First-principles data

Formula & Symmetry & Case & Method & Result & measured \\
\hline
ordered In$_{0.375}$Al$_{0.625}$N & P3m1, #156 & +0.75% shear strain between [1-100] and [0001] & GLLB-SC & theoretical E$_g$^dir 1.194 eV & - \\
YTaO4 & P-4m2 & at 4 GPa & PBEsol & lattice parameter a 3.538 Å; c lattice constant 5.282 Å; theoretical density 8.386 g/cm³; mean nearest-neighbour distance 2.095 Å & YTaO4 (phase not stated) at ambient pressure: density = 7.5 g/cm³ (Nb-activated phosphor) \\